With HISS, we obtain for the Sb-for-Si substitution at an undercoordinated Si site (three Si–N back bonds, one dangling bond) near the interface in SiO2-capped Si3N4 (2.0 Å deep in a-Si3N4, measured from interface 1) (remark: one site in one model; the glass itself may hold the carrier; the defect moves or rebonds away from this site; the same calculation in HSE06 missed its lab check) an ε(0/-2) − E_VBM, a-Si3N4 of 4.36 eV.